First-principles data

Mg1 Pd4 Sc3 in I4/mmm, tetragonal was studied in DFT-r2SCAN, where its ⟨ε2^inter⟩ (800–2500 nm) equals 24.
Within DFT-r2SCAN, ZrPdP in Pnma is found to have a ⟨ε2^inter⟩ (800–2500 nm) of 24.